Simulation summary

DFT-PBEsol gives Pd diffusion along the coincidence interface between Cu (111) and the N-terminated (0001) face of WC-type TaN (matched at 4:3 surface cells, rotated by 30°, TaN strained by -0.6% and -0.6%) (remark: the same calculation in r2SCAN missed its lab check; an idealized interface) an energy of the substitutional Pd above the most stable state of Pd there of 0.00 eV and an energy of the pair of substitutional Pd and a vacancy on Cu sites above the most stable state of Pd there of 0.49 eV.
DFT-r2SCAN gives Pd grain-boundary diffusion in fcc Cu along the Σ5 (210)[001] symmetric tilt boundary (remark: this method missed its lab check) an energy of the substitutional Pd above the most stable state of Pd there of 0.00 eV, an energy of the pair of substitutional Pd and a vacancy on Cu sites above the most stable state of Pd there of 0.40 eV and an energy of the Pd interstitial or interstitialcy above the most stable state of Pd there of 0.24 eV.